compound & symmetry & case & functional & remark & surface energy γ [J/m^2] \\
\hline
BiSb3Se2Te4 & Cm & (010) surface, 4.2 Å film & r²SCAN+D4 & doubtful: it includes the strain energy of another functional's geometry & 0.3 \\
Au3AgIn & P3m1 & (11-20) surface, 9.2 Å film & PBE & - & 0.6 \\
Al1 Ga1 In1 Sb3 & Imm2 & (100) surface, 8.9 Å film & PBE & doubtful: it includes the strain energy of another functional's geometry & 0.4 \\
HfTiN & Pmn21 & (010) surface, 10.3 Å film & PBEsol & - & 3.0 \\